First-principles data

Task: estimate the DFT-r2SCAN result for a Si–N defect pair (Si_Zr–N_O) in baddeleyite (zirconium dioxide) (net charge -1, at the O lattice position having 4 Zr atoms 2.15 to 2.27 Å away).
Answer: net Bader charge of one zirconium atom located 2.9 Å from the centre of the defect 2.64 e, net Bader charge of one oxygen atom located 3.1 Å from the centre of the defect -1.36 e, net Bader charge of one oxygen atom located 3.2 Å from the centre of the defect -1.29 e, net Bader charge of one oxygen atom located 3.4 Å from the centre of the defect -1.36 e, net Bader charge of one zirconium atom located 3.5 Å from the centre of the defect 2.63 e and net Bader charge of one oxygen atom located 3.6 Å from the centre of the defect -1.29 e